| compound | case | theory | remark | mean energy of the second-lowest majority-spin Ti d level in the conduction band (above the valence band edge) [eV] | bottom of the second-lowest majority-spin Ti d level in the conduction band (above the valence band edge) [eV] | top of the second-lowest majority-spin Ti d level in the conduction band (above the valence band edge) [eV] | filling of the second-lowest majority-spin Ti d level in the conduction band [%] | share on Ti of the second-lowest majority-spin Ti d level in the conduction band [%] |
|---|---|---|---|---|---|---|---|---|
| InGaZnO₄ (space group R3m) doped with 3.1×10²¹ cm⁻³ Ti on 25% of the Zn sites | gallium and zinc occupying different crystal layers, neutral dopant superlattice, r2SCAN cell parameters of the undoped host, site symmetry m (C_s), SOC excluded | TASK on r2SCAN geometries | not checked against measurements; another form is close in energy, and other methods may prefer it; dopant states pin the Fermi level, so the carrier count is an estimate; the valence band edge is ill-defined | 4.43 | 4.19 | 4.50 | 13 | 81 |